PBEsol run on MoCuCo in #11 finished: D(E) averaged from about 0.2 eV below to about 0.2 eV above E_F = 0.508 states/eV per atom, shear modulus (VRH average) = 88.36 GPa, Young's modulus (Voigt–Reuss–Hill average) = 236.9 GPa, VRH Poisson's ratio = 0.341, longitudinal sound speed in the polycrystalline material = 6.058 km/s, isotropic aggregate V_S = 2.979 km/s